Calculated properties

ZnBi2Te4, sheet by DFT-PBE -> calculated smallest direct gap 1.032 eV
NiO₂, two-dimensional structure, biaxial in-plane strain ε = -1.5% by DFT-PBEsol -> ionization potential 8.17 eV